Computed values

compound & symmetry & case & theory & remark & result \\
\hline
Sc2Rh5SiB2 & P4/mbm & p-type transport & HSE06 + SOC & - & Seebeck coefficient at 900 K (doping 1e+18 per cm³) -25 μV/K; Seebeck coefficient at 900 K (doping 1e+19 per cm³) -25 μV/K; Seebeck coefficient at 900 K (doping 1e+20 per cm³) -26 μV/K; Seebeck coefficient at 900 K (doping 1e+21 per cm³) -32 μV/K \\
BaTiTeO6 & P-31c & at 300 K & r2SCAN & - & median free path (heat carriers) 21 nm; median speed (heat carriers) 2.6 km/s; median lifetime (heat carriers) 9.3 ps \\
perovskite strontium cerate & - & at T = 300 K & r2SCAN & - & frequency below which heat is carried (50%) 47 cm-1; frequency below which heat is carried (90%) 189 cm-1 \\
PdTi2S4 & C2/m & - & r2SCAN & - & superconducting temperature at other mu star (0.10) 0.11 K; superconducting temperature at other mu star (0.16) 0.00 K \\
BiScTeO6 & P-31c & p-type transport & HSE06 + SOC & - & Seebeck coefficient at 300 K (doping 1e+18 per cm³) 425 μV/K; Seebeck coefficient at 300 K (doping 1e+19 per cm³) 233 μV/K; Seebeck coefficient at 300 K (doping 1e+20 per cm³) 83 μV/K; Seebeck coefficient at 300 K (doping 1e+21 per cm³) 49 μV/K \\
HfTi2Pt4Sb4 & I-42m & - & r2SCAN & - & vibrational free energy (50 K) 28 meV/atom; vibrational free energy (100 K) 23 meV/atom; vibrational free energy (200 K) 3 meV/atom; vibrational free energy (298 K) -29 meV/atom; vibrational free energy (600 K) -170 meV/atom; vibrational free energy (1000 K) -417 meV/atom \\
YAgSe2 & P212121 & - & r2SCAN & - & refractive indices for light polarised (along a) 2.674; refractive indices for light polarised (along b) 2.802; refractive indices for light polarised (along c) 2.801 \\
vacancy-ordered double perovskite Rb2SnBr6 & Fm-3m & electrons & r²SCAN + SOC & - & Seebeck coefficient at 600 K (doping 1e+18 per cm³) -448 μV/K; Seebeck coefficient at 600 K (doping 1e+19 per cm³) -255 μV/K; Seebeck coefficient at 600 K (doping 1e+20 per cm³) -96 μV/K \\
Mg4B6O12Se & I-43m & - & r2SCAN & signs depend on the cell's orientation & piezoelectric strain coefficient (d14) 5.5 pC/N \\
lanthanum yttrium oxide & P21/m & p-type transport & r²SCAN + SOC & - & highest power factor over relaxation time (300 K) 23 ×10¹⁰ W/(m K² s); highest power factor over relaxation time (600 K) 34 ×10¹⁰ W/(m K² s); highest power factor over relaxation time (900 K) 38 ×10¹⁰ W/(m K² s) \\
Bi2CuPtO6 & P21/c & at T = 600 K & r2SCAN & - & lattice thermal conductivity (a) 3.7 W/(m K); lattice thermal conductivity (b) 2.8 W/(m K); lattice thermal conductivity (c) 2.5 W/(m K) \\
ordered Mg0.5Zn0.5Se & P-4m2 & p-type transport & HSE06 + SOC & - & Seebeck coefficient at 900 K (doping 1e+18 per cm³) 711 μV/K; Seebeck coefficient at 900 K (doping 1e+19 per cm³) 513 μV/K; Seebeck coefficient at 900 K (doping 1e+20 per cm³) 318 μV/K; Seebeck coefficient at 900 K (doping 1e+21 per cm³) 151 μV/K \\